Within GGA-PBEsol, cadmium mercury zinc sulfide (CdHg$_{2}$ZnS$_{4}$) (Amm2, orthorhombic) is found to have a maximum distance from S to its first-shell neighbors of 2.555 Å.
W2MoS3Se3 (Cm) (+1.5% biaxial strain in the (001) plane) was studied in PBE+D3(BJ), where its maximum distance from S to its first-shell neighbors equals 2.429 Å and its (001) out-of-plane strain equals -0.866 %.
Within PBE+D3(BJ), tungsten molybdenum sulfide (WMo$_{3}$S$_{8}$) (Imm2, orthorhombic) (biaxial ε$_{∥}$ = +0.5%, (010) plane) is found to have a maximum distance from S to its first-shell neighbors of 2.410 Å and a (010) out-of-plane strain of -0.164 %.
CsTlP$_{2}$S$_{6}$ (Imm2, orthorhombic) (biaxial ε$_{∥}$ = +1.2%, (100) plane) was studied in GGA-PBEsol, where its maximum distance from S to its first-shell neighbors equals 2.150 Å and its (100) out-of-plane strain equals -0.282 %.
Sn$_{4}$S$_{3}$Se (Cmmm, orthorhombic) was studied in GGA-PBEsol, where its maximum distance from S to its first-shell neighbors equals 2.898 Å.
SbNiS$_{3}$ (C2/m, monoclinic) (under 4.5 GPa) was studied in rVV10, where its maximum distance from S to its first-shell neighbors equals 2.551 Å and its volumetric change equals -6.207 %.
Within GGA-PBE, W2MoS9 (Cmmm) is found to have a maximum distance from S to its first-shell neighbors of 2.360 Å.
Within rev-vdW-DF2, SnCdSSe (Pm, monoclinic) (biaxial ε$_{∥}$ = -3%, (001) plane) is found to have a maximum distance from S to its first-shell neighbors of 3.119 Å and a (001) out-of-plane strain of 1.420 %.
Within PBE+D3(BJ), NbMo₂ReS₈ (Imm2) (-0.75% equibiaxial strain in (010)) is found to have a maximum distance from S to its first-shell neighbors of 2.441 Å and a (010) out-of-plane strain of 0.262 %.
CuZnS2 (Pmc21) (-1.5% uniaxial strain along [100]) was studied in GGA-PBE, where its maximum distance from S to its first-shell neighbors equals 2.351 Å and its mean ε$_{trans}$ equals 0.514 %.
Within r2SCAN+D3(BJ), NbS$_{2}$Cl$_{2}$ (C2/m, monoclinic) (-0.8% axial strain in the [100] direction) is found to have a maximum distance from S to its first-shell neighbors of 2.000 Å and a mean ε$_{trans}$ of 0.160 %.
Within GGA-PBE, BiInS2Te (Imm2) (at 2 GPa) is found to have a maximum distance from S to its first-shell neighbors of 2.644 Å and a volumetric change of -21.95 %.
Within r²SCAN, potassium gold sulfide (KAu$_{3}$S$_{2}$) (C2/m, monoclinic) (+1.5% axial strain in the [001] direction) is found to have a maximum distance from S to its first-shell neighbors of 2.340 Å.
Within rev-vdW-DF2, Ge$_{4}$SSe$_{2}$Te (Pm, monoclinic) (+1% axial strain in the [100] direction) is found to have a maximum distance from S to its first-shell neighbors of 2.514 Å and a mean ε$_{trans}$ of -0.348 %.
Sb$_{4}$S$_{4}$BrI$_{3}$ (Pm, monoclinic) (-0.5% axial strain in the [001] direction) was studied in PBE+D3(BJ), where its maximum distance from S to its first-shell neighbors equals 2.688 Å and its mean ε$_{trans}$ equals 0.114 %.
Cd$_{6}$S$_{2}$SeTe$_{3}$ (Cm, monoclinic) (biaxial ε$_{∥}$ = +1%, (001) plane) was studied in LDA, where its maximum distance from S to its first-shell neighbors equals 2.560 Å and its (001) out-of-plane strain equals -1.232 %.
CdZnSSe (Pmm2) (-0.8% biaxial strain in the (001) plane) was studied in GGA-PBE, where its maximum distance from S to its first-shell neighbors equals 2.563 Å and its (001) out-of-plane strain equals 0.987 %.
hafnium zirconium sulfide (Hf$_{3}$ZrS$_{8}$) (C2/m, monoclinic) (+1.6% axial strain in the [001] direction) was studied in PBE+D3(BJ), where its maximum distance from S to its first-shell neighbors equals 2.571 Å and its mean ε$_{trans}$ equals -0.272 %.
Within PBE+D3(BJ), Zr$_{2}$Sn$_{2}$SSe$_{7}$ (Cm, monoclinic) (biaxial ε$_{∥}$ = -4.5%, (100) plane) is found to have a maximum distance from S to its first-shell neighbors of 2.708 Å and a (100) out-of-plane strain of 4.384 %.
Within rev-vdW-DF2, FePS$_{3}$ (C2/m, monoclinic) (biaxial ε$_{∥}$ = -2.4%, (001) plane) (remark: not the ground state) is found to have a maximum distance from S to its first-shell neighbors of 2.049 Å and a (001) out-of-plane strain of 1.153 %.
Within GGA-PBEsol, MgAl2S4 (Pnma) (+1.5% biaxial strain in the (010) plane) is found to have a maximum distance from S to its first-shell neighbors of 2.637 Å and a (010) out-of-plane strain of -0.987 %.
Within PBE+D3(BJ), demicheleite-(Br) (BiSBr) (Pnma, orthorhombic) (biaxial ε$_{∥}$ = -3%, (100) plane) is found to have a maximum distance from S to its first-shell neighbors of 2.708 Å and a (100) out-of-plane strain of 2.528 %.
BaZnOS (Cmcm) (+1.2% biaxial strain in the (100) plane) was studied in GGA-PBEsol, where its maximum distance from S to its first-shell neighbors equals 2.306 Å and its (100) out-of-plane strain equals -0.697 %.
MnS2 (Pnma) was studied in GGA-PBEsol, where its maximum distance from S to its first-shell neighbors equals 2.309 Å.